Calculations on CuAu-ordered Al0.5Ga0.5N (P-4m2) with LDA yield a formation energy referenced to the F-43m phases of GaN and AlN of 1.875 meV atom⁻¹.